formula  symmetry  system  functional  result
DyGe₂Ni₂  #139  -  HSE03  DOS near E_F (about ±0.4 eV) 0.486 states/eV per atom; spin polarization near the Fermi level -7.56 %; maximum local spin moment 5.067 μ_B
Hf₂N₆NbZr₃  #99  substitutional C impurity at the N site (C(N)) (next to 1 Hf and 5 Zr), 16.7% C  TPSS  DOS near E_F (about ±0.4 eV) 0.288 states/eV per atom
CuO₆ScSr₂  #225  -  DFT-PBEsol  DOS near E_F (about ±0.4 eV) 0.532 states/eV per atom; G_H 66.26 GPa; Hill-averaged Young's modulus 172.1 GPa; elastic tensor component C11 248.3 GPa; elastic tensor component C12 89.17 GPa; elastic tensor component C44 58.62 GPa
In3NSb2  I-4m2  neutral In vacancy (next to 4 Sb), 30-atom cell  r2SCAN+SOC  DOS near E_F (about ±0.4 eV) 0.237 states/eV per atom
Co₃Fe₂PdPt  #8  -  AM05  DOS near E_F (about ±0.4 eV) 1.106 states/eV per atom; spin polarization near the Fermi level -51.21 %; maximum local spin moment 2.675 μ_B
Cu₂HfSn₄Zr  #99  substitutional Y impurity at the Zr site (Y(Zr)), 1 in 4  DFT-r2SCAN  DOS near E_F (about ±0.4 eV) 0.395 states/eV per atom
Hf2TaTe6  C2/m  -  HSE06+D3(BJ)  DOS near E_F (about ±0.4 eV) 0.347 states/eV per atom
SrMg2Pd  Cmcm  neutral Mg vacancy, 32-atom cell  DFT-PBEsol  DOS near E_F (about ±0.4 eV) 0.540 states/eV per atom